| crystal | space group | theory | remark | energy of mixing ΔE_mix (reference states: Ba2CdAs2 and Ba2SnAs2, both in space group Cmc21) [meV atom⁻¹] |
|---|---|---|---|---|
| barium cadmium tin arsenide Ba4CdSnAs4 | Cm | WC | doubtful: it includes the strain energy of another functional's geometry | 40.87 |